First-principles data

When the surface reaction CH3F_ads → CH3_ads + F_ads on single-crystal Cu(111) is calculated with harmonic transition-state theory on r2SCAN+rVV10//rev-vdW-DF2 (remark: the same calculation in rev-vdW-DF2 missed its lab check on barriers), the log10 of the forward rate constant in s⁻¹ (200 °C) is 2.0, the log10 of the forward rate constant in s⁻¹ (300 °C) is 4.0, the log10 of the forward rate constant in s⁻¹ (400 °C) is 5.4, the log10 of the backward rate constant in s⁻¹ (300 °C, per site at unit coverages) is -1.6 and the log10 of the reaction probability per collision from the gas (300 °C) is -7.9.

We ran optB88-vdW//rev-vdW-DF2 on splitting of chemisorbed CH3C(CH2)NCHC into adsorbed CH2C(CH2)NCHC and a hydrogen adatom on Si-terminated NiSi2(111) (remark: the same calculation in rev-vdW-DF2 missed its lab check) and found that its activation barrier from the adsorbed reactant is 0.71 eV.

When SiH2(NEt2)2 adsorbed on Si0.5Ge0.5(100)-(2×1), with one Cl on each dimer atom (coverage 0.41 per nm², intact) is calculated with r2SCAN+rVV10 (remark: one random arrangement of the alloy), the net Bader charge on the adsorbate is 0.02 e and the vacuum level shift on adsorption is -0.10 eV.

When the reaction [C4H10O3P]* + Mo(cht)(CO)3 → [C4H10O3P]Mo(cht)(CO)2* + CO (Mo(cht)(CO)3 = tricarbonyl(cycloheptatriene)molybdenum) at a full inhibitor layer of butylphosphonic acid (bound by BuPO3H2 → PC4H10O3* + ½ H2; 5.6 per nm²), less one molecule per cell, on bare TiN(100) (1.78 nm² cell, gas at 10 Pa) is calculated with transition-state theory on r2SCAN+rVV10 (remark: not checked against measurements; a higher saddle may lie on the way; a spectator ligand has slipped on or left its metal; its electronic state is in doubt; with estimated vibrations), the Arrhenius activation energy of the reaction from the adsorbed state (250 °C) is 3.31 eV, the log10 of the prefactor of the reaction from the adsorbed state in s⁻¹ (250 °C) is 10.8 and the log10 of the rate constant of the reaction from the adsorbed state in s⁻¹ (250 °C) is -21.1.

When gaseous Co(allyl)(CO) (name: (allyl)(carbonyl)cobalt) is calculated with ωB97M-V//ωB97X-D3(BJ) (remark: not checked against measurements; not a one-electron transition, so may not be a spectrum's first strong band), the anion vertical detachment energy is 1.44 eV.

We ran TASK on r2SCAN+rVV10 geometries on a ferroelectric o-phase (Pca21) HfO2 (001) layer between two grounded Mo-terminated MoN (0001) contacts (8 cation planes thick, NiAs-type MoN strained to fit the film, abrupt single-domain model, polarization counted from cubic fluorite) (remark: the same calculation in HSE06 missed its lab check; the electrode is strained by up to 5.7%) and found that its electron barrier (interface that the polarization points away from) is 2.18 eV, its electron barrier (interface that the polarization points toward) is 2.66 eV, its hole barrier (interface that the polarization points away from) is 3.69 eV and its hole barrier (interface that the polarization points toward) is 3.20 eV.

When migration of the tantalum vacancy in Ta [Im-3m, cubic] (self-diffusion) is calculated with DFT-r2SCAN, the relaxation volume (in the lowest state) is -7.5 Å³ and the relaxation volume (at the transition state) is -7.2 Å³.

We ran DFT-PBEsol on the 8-formula-unit anatase TiO2 cell containing 1 La_Ti and 1 Cl_O (lowest arrangement found, stress-free, space group Cm, the ideal anatase cell's axes a ≤ b) (remark: the same calculation in r2SCAN+rVV10 missed its lab check; the anatase cell is partly reconstructed; its symmetry isn't settled) and found that its soft-mode frequency along a is 287 cm-1, its soft-mode frequency along b is 237 cm-1, its soft-mode frequency along c is 268 cm-1, its soft-mode share of the ionic permittivity along a is 0.35, its soft-mode share of the ionic permittivity along b is 0.11 and its soft-mode share of the ionic permittivity along c is 0.12.

We ran DFT-HSE06 on H at an interstitial site in amorphous In-Ga-Zn oxide (In:Ga:Zn = 4:2:3 at. ratio) (168-atom sample no. 4, Fermi level at the conduction band minimum, against ½H2) (remark: a learned potential made the glass; not checked against measurements; includes a lasting rearrangement of the glass) and found that its formation energy at the most stable site (charge -1, as a hydroxyl beside two trapped electrons) is 0.20 eV.

We ran a collision-limit estimate on ωB97M(2)//PBE0-D3(BJ) on the gas-phase reaction YCp3(OH2) → YCp3 + H2O (remark: not checked against measurements) and found that its log10 of an upper bound on the high-pressure rate constant in s⁻¹ (200 °C) is 10.6, its log10 of an upper bound on the high-pressure rate constant in s⁻¹ (300 °C) is 11.5 and its log10 of an upper bound on the high-pressure rate constant in s⁻¹ (400 °C) is 12.1.

We ran r2SCAN+rVV10 on Ru on As's site in As2Se3 [C2/m] (on the 4i site with 6 Se neighbours at a mean 2.68 Å) and found that its distance from the Ru atom to its nearest neighbour, Se (charge -3) is 2.43 Å and its displacement of the Ru atom from the lattice site (charge -3) is 0.26 Å.

When the reaction Ag(OH)(g) + e⁻ → Ag⁻(g) + OH(g) is calculated with r2SCAN-D4//ωB97X-D3(BJ) (remark: not checked against measurements), the thermochemical threshold energy at 0 K is 1.10 eV.